Computed values

amorphous HfO2 with 6.7 OH per nm², reaction SnCl4 → SnCl3* + Cl*, 1.19 nm² cell | r2SCAN+rVV10 (remark: one patch of a glass that a learned potential made) | Bader charge on the reacting Hf atom in the transition state: 2.69 e | Bader charge on the reacting O atom in the transition state: -1.28 e | Bader charge on the reacting Sn atom in the transition state: 2.29 e | Bader charge on the reacting Cl atom in the transition state: -0.75 e